DFT results

- ordered Hf0.5Zr0.5O2 in #7, Ta_{Hf}–Ga_{Hf} center, polar o-phase, (001) planes stacked Hf/Zr/Hf/Zr, q = -1, spin state S = 1/2, local symmetry ~C1: r2SCAN on HSE06 geometries total spin population on the Ga atoms 0.00 electrons, total spin population on the Hf atoms 0.02 electrons, total spin population on the O atoms 0.23 electrons, total spin population on the Ta atoms 0.65 electrons, total spin population on the Zr atoms 0.11 electrons
- alpha-quartz SiO2 in P3221, Ga on Si's site next to Mg on Si's site, charge 0, spin 1/2, about C1 symmetry: HSE06 total spin population on the Ga atoms 0.00 electrons, total spin population on the Mg atoms 0.00 electrons, total spin population on the O atoms 1.00 electrons, total spin population on the Si atoms 0.00 electrons
- zinc blende GaP, V_{Ga}–Si_{Ga} center, 0 charge state, spin-1, near-Cs symmetry: PBEsol on HSE06 geometries total spin population on the Ga atoms 0.24 electrons, total spin population on the P atoms 1.76 electrons, total spin population on the Si atoms 0.00 electrons
- monoclinic Ga2O3, O_{i}–Sn_{Ga} center, defect charge 0, S = 1/2, Ga position (6 × O, d_avg = 2.00 Å), ~C1 point symmetry: PBEsol on HSE06 geometries (remark: this charge is never the stable one) total spin population on the Ga atoms -0.01 electrons, total spin population on the O atoms 1.02 electrons, total spin population on the Sn atoms -0.01 electrons
- MgO in Fm-3m, Ga on Mg's site next to a vacancy of O, charge 0, spin 1/2, about C4v symmetry: r2SCAN on HSE06 geometries total spin population on the Ga atoms 0.22 electrons, total spin population on the Mg atoms 0.44 electrons, total spin population on the O atoms 0.34 electrons
- wurtzite GaN, Si_{Ga}–Mn_{Ga} center, 0 charge state, S = 5/2, symmetry close to Cs: DD-PBE0 on HSE06 geometries total spin population on the Ga atoms 0.11 electrons, total spin population on the Mn atoms 4.53 electrons, total spin population on the N atoms 0.34 electrons, total spin population on the Si atoms 0.01 electrons
- baddeleyite (O2Zr), N_{O}–Ga_{Zr} center, defect charge +3, S = 1/2, O position (3 × Zr, d_avg = 2.09 Å), ~C1 point symmetry: r2SCAN on HSE06 geometries total spin population on the Ga atoms 0.01 electrons, total spin population on the N atoms 0.52 electrons, total spin population on the O atoms 0.42 electrons, total spin population on the Zr atoms 0.04 electrons
- ZB InP, Ga_{P}, -1 charge state, S = 1/2, symmetry close to C1: PBEsol on HSE06 geometries total spin population on the Ga atoms 0.26 electrons, total spin population on the In atoms 0.31 electrons, total spin population on the P atoms 0.43 electrons
- cassiterite (O2Sn), Ga_{Sn}–Ga_{Sn} center, -1 charge state, S = 1/2, symmetry close to Cs: r2SCAN on HSE06 geometries total spin population on the Ga atoms -0.01 electrons, total spin population on the O atoms 1.03 electrons, total spin population on the Sn atoms -0.01 electrons